Computed values

formula	space group	functional	Y 4d partial density of states at the Fermi level per eV per Y atom	C 2p partial density of states at the Fermi level per eV per C atom	O 2p partial density of states at the Fermi level per eV per O atom
Y2CO	R-3m, rhombohedral	r2SCAN	0.015	0.045	0.007